Calculated properties

With transition-state theory on ωB97M-V//r²SCAN+rVV10, we obtain for the reaction O-H* + InCp → O-In* + CpH (InCp = (cyclopentadienyl)indium) at a full inhibitor layer of (dimethylamino)trimethylsilane (bound by SiMe3(NMe2) + H* → SiC3H9* + C2H7N; 2.5 per nm²), less one molecule per cell, on amorphous HfO2 with 6.7 OH per nm² (1.19 nm² cell, gas at 10 Pa) (remark: not checked against measurements; one patch of a glass that a learned potential made; with estimated vibrations) a log10 of the net rate per site in s⁻¹, ignoring competing reactions (150 °C) of -1.5, a log10 of the net rate per site in s⁻¹, ignoring competing reactions (250 °C) of -1.1 and a log10 of the net rate per site in s⁻¹, ignoring competing reactions (350 °C) of -0.8.